[optB88-vdW//rev-vdW-DF2] dissociation of adsorbed SiH into adsorbed H and Si on Ru(0001) (remark: not checked against measurements): reaction energy for separately adsorbed reactants and products = -0.18 eV
[r2SCAN+rVV10//rev-vdW-DF2] the reaction MoO(OH)I2* → MoOI2* + OH* on Mo(110) (remark: this method puts whole depositions too far uphill): reaction energy for separately adsorbed reactants and products = -0.26 eV